According to DFT-LDA, CdZn3S4 (Pmn21) has a volume of 20.3 Å³/atom.
At the GGA-PBEsol level, Ag<sub>2</sub>Au<sub>2</sub>AsF (Fdd2) shows a volume of 17.9 Å³/atom.